Calculated properties

Task: estimate the r2SCAN+SOC result for a Zr-for-Y substitution (8-fold site) in Mn5Si3-type Y5Si3 (substitution level 1/20).
Answer: density of states within about 0.4 eV of the Fermi energy 0.603 states/eV per atom

Task: estimate the r2SCAN meta-GGA result for an As-for-Ge substitution (site 1 of 5) in ordered Sn0.5Si3Ge2.5C (P1) (substitution level 1/10).
Answer: lattice constant a 3.755 Å, b-axis length 6.482 Å, c lattice constant 11.04 Å, mean dopant-site bond length (CN = 4) 2.419 Å and ΔV/V (per-atom volumes) 0.136 %

Q: What does r2SCAN meta-GGA give for the (100) surface of ScHf2Zn9 (C2/m) (4.2 Å film)?
A: The density of states within about 0.2 eV of the Fermi energy is 0.854 states/eV per atom.

Q: What does r2SCAN meta-GGA give for the neutral B interstitial in Nb4Ir3Rh (Pmmm) (relative to the pure elements, supercell of 32 atoms)?
A: The defect formation energy is 0.03 eV.

Q: What does r2SCAN meta-GGA give for the (11-20) surface of HfTaB4 (P6/mmm) (9.3-Å-thick slab)?
A: The mean NN distance is 2.005 Å, the film thickness t from the outermost nuclear positions is 7.919 Å and the smallest interatomic separation is 1.768 Å.

Task: estimate the r2SCAN+D3(BJ) result for a P-for-Se substitution (site 1 of 3) in TaW3S2Se6 (P-6m2) (substitution level 1/18).
Answer: density of states within about 0.4 eV of the Fermi energy 0.166 states/eV per atom

Task: estimate the PET-OMat-S (machine-learned potential) result for the (11-20) surface of BeCd2ZnS4 (R3m) (7.7-Å-thick slab).
Answer: surface energy per unit area 0.21 J/m^2

Task: estimate the r2SCAN meta-GGA result for an I-for-Se substitution in ordered Cd0.5Hg0.5C2N2Se2 (P1) (substitution level 1/8).
Answer: lattice constant a 4.702 Å, b-axis length 8.843 Å, c lattice constant 8.846 Å, d_avg (doped site to nearest atom) 2.025 Å and ΔV/V (per-atom volumes) 5.114 %